Crystal; Space group; System; Theory; Result; expt.
La5Au6In7; Amm2, no. 38; -; r²SCAN; "ρ 9.94 g/cm^3; energy of cohesion 3.94 eV atom⁻¹; electronic density of states at the Fermi level N(EF) 0.46 per eV per atom"; -
LiEu2N; R-3m; -; r²SCAN; "ρ 5.33 g/cm^3; decomposition energy ΔEd (compound minus competing phases) 27 meV per atom; energy of cohesion 3.34 eV atom⁻¹; electronic density of states at the Fermi level N(EF) 0.86 per eV per atom"; -
Rb2GeS3; C2/m; -; r²SCAN+rVV10; "ρ 3.14 g/cm^3; decomposition energy ΔEd (compound minus competing phases) -28 meV per atom; energy of cohesion 3.62 eV atom⁻¹"; -
ScAgSn; Ima2; -; GGA-PBE; "ρ 6.96 g/cm^3; decomposition energy ΔEd (compound minus competing phases) 5 meV per atom; energy of cohesion 3.74 eV atom⁻¹; electronic density of states at the Fermi level N(EF) 0.23 per eV per atom"; -
MoNi3; Pmmn, no. 59; -; r²SCAN; "ρ 9.79 g/cm^3; energy of cohesion 4.95 eV atom⁻¹; electronic density of states at the Fermi level N(EF) 0.75 per eV per atom"; -
LiZrPtGa; F-43m, no. 216; -; r²SCAN; "ρ 9.60 g/cm^3; energy of cohesion 4.87 eV atom⁻¹"; -
CrO3; Ama2, no. 40; no spin; r²SCAN; "ρ 2.82 g/cm^3; energy of cohesion 4.64 eV atom⁻¹"; CrO3 (Ama2): density 2.8 g/cm³, cohesive energy 1733.6 kJ/mol (standard enthalpy of atomisation at 298 K)
Fe2Co3NiSi2; P-4m2, no. 115; -; r²SCAN; "ρ 7.61 g/cm^3; decomposition energy ΔEd (compound minus competing phases) 62 meV per atom; energy of cohesion 5.04 eV atom⁻¹; electronic density of states at the Fermi level N(EF) 0.57 per eV per atom"; -
Ba3Cd2Sb2Te2; R-3m; -; r²SCAN+rVV10; "ρ 5.68 g/cm^3; energy of cohesion 3.53 eV atom⁻¹"; -
GdMg3; Pm-3m, no. 221; -; GGA-PBE; "ρ 3.70 g/cm^3; decomposition energy ΔEd (compound minus competing phases) 17 meV per atom; energy of cohesion 2.12 eV atom⁻¹; electronic density of states at the Fermi level N(EF) 1.11 per eV per atom"; -
RhSCl; P-3m1, no. 164; -; r²SCAN+rVV10; "ρ 5.06 g/cm^3; decomposition energy ΔEd (compound minus competing phases) -21 meV per atom; energy of cohesion 4.20 eV atom⁻¹"; -
Ni4BP; Pmc21; -; r²SCAN; "ρ 7.86 g/cm^3; decomposition energy ΔEd (compound minus competing phases) 27 meV per atom; energy of cohesion 5.10 eV atom⁻¹; electronic density of states at the Fermi level N(EF) 0.24 per eV per atom"; -
NiPtAl4; P4/mmm, no. 123; -; r²SCAN; "ρ 6.24 g/cm^3; decomposition energy ΔEd (compound minus competing phases) 53 meV per atom; energy of cohesion 4.82 eV atom⁻¹; electronic density of states at the Fermi level N(EF) 0.39 per eV per atom"; -
Hf3BeN; Cmcm; -; r²SCAN; "ρ 12.06 g/cm^3; decomposition energy ΔEd (compound minus competing phases) -17 meV per atom; energy of cohesion 6.45 eV atom⁻¹; electronic density of states at the Fermi level N(EF) 0.66 per eV per atom"; -
LiLa2VO6; P2_1/c, no. 14; -; GGA-PBE; "ρ 5.94 g/cm^3; decomposition energy ΔEd (compound minus competing phases) 79 meV per atom; energy of cohesion 6.34 eV atom⁻¹"; -
RaFeO3; P6_3mc, no. 186; -; r²SCAN+U; "ρ 7.96 g/cm^3; decomposition energy ΔEd (compound minus competing phases) 29 meV per atom"; -
Be4AlC2N; P3m1, no. 156; -; r²SCAN; "ρ 2.73 g/cm^3; decomposition energy ΔEd (compound minus competing phases) 70 meV per atom; energy of cohesion 5.40 eV atom⁻¹"; -
Cu2WO4; I4_1/a, no. 88; -; r²SCAN; "ρ 4.22 g/cm^3; decomposition energy ΔEd (compound minus competing phases) 176 meV per atom; energy of cohesion 5.24 eV atom⁻¹"; -
RbRh2NbO6; P6_322, no. 182; -; r²SCAN+rVV10; "ρ 5.00 g/cm^3; decomposition energy ΔEd (compound minus competing phases) 99 meV per atom; energy of cohesion 5.39 eV atom⁻¹"; -
IrTeI; F-43m; -; rev-vdW-DF2; "ρ 8.31 g/cm^3; decomposition energy ΔEd (compound minus competing phases) 53 meV per atom"; -
GdB9; P-3m1, no. 164; -; r²SCAN; "ρ 4.05 g/cm^3; decomposition energy ΔEd (compound minus competing phases) 15 meV per atom; energy of cohesion 6.30 eV atom⁻¹; electronic density of states at the Fermi level N(EF) 0.05 per eV per atom"; -
Ca3N2; P-3m1; -; r²SCAN+rVV10; "ρ 2.91 g/cm^3; decomposition energy ΔEd (compound minus competing phases) 78 meV per atom; energy of cohesion 4.17 eV atom⁻¹"; Ca3N2 (cubic, Ia-3): density 2.63 g/cm³ (X-ray)
Bi2AuO2I3; Cmme; -; r²SCAN+rVV10; "ρ 8.16 g/cm^3; decomposition energy ΔEd (compound minus competing phases) 10 meV per atom; energy of cohesion 3.19 eV atom⁻¹"; -
Li2MnF4; Pmn2_1, no. 31; -; GGA-PBE; "ρ 2.43 g/cm^3; decomposition energy ΔEd (compound minus competing phases) 62 meV per atom; energy of cohesion 4.30 eV atom⁻¹"; -
Ti3NiB2; Amm2; -; GGA-PBE; "ρ 5.32 g/cm^3; decomposition energy ΔEd (compound minus competing phases) 40 meV per atom; energy of cohesion 6.17 eV atom⁻¹; electronic density of states at the Fermi level N(EF) 0.69 per eV per atom"; -
Li4VTcO8; F-43m, no. 216; -; r²SCAN; "ρ 3.54 g/cm^3; energy of cohesion 5.03 eV atom⁻¹"; -
In6TeO12; R-3, no. 148; -; r²SCAN; "ρ 7.16 g/cm^3; decomposition energy ΔEd (compound minus competing phases) 4 meV per atom; energy of cohesion 4.39 eV atom⁻¹"; -
orthorhombic BaVS3; Cmc2_1, no. 36; -; r²SCAN; "ρ 4.05 g/cm^3; decomposition energy ΔEd (compound minus competing phases) 7 meV per atom; energy of cohesion 4.77 eV atom⁻¹"; BaVS3 (hexagonal, P63/mmc): density 4.28 g/cm³ (X-ray diffraction)
MgBe2Se3; Cc, no. 9; -; r²SCAN+rVV10; "ρ 3.92 g/cm^3; decomposition energy ΔEd (compound minus competing phases) 58 meV per atom; energy of cohesion 4.01 eV atom⁻¹"; -
cubic perovskite CsCaF3; -; -; r²SCAN; "ρ 4.15 g/cm^3; decomposition energy ΔEd (compound minus competing phases) -22 meV per atom; energy of cohesion 4.82 eV atom⁻¹"; -
chalcopyrite AgFeSe2; I-42d, no. 122; -; r²SCAN; "ρ 5.56 g/cm^3; energy of cohesion 3.47 eV atom⁻¹"; -
Pb2HfGeO6; Fm-3m, no. 225; -; r²SCAN; "ρ 10.08 g/cm^3; energy of cohesion 5.45 eV atom⁻¹"; -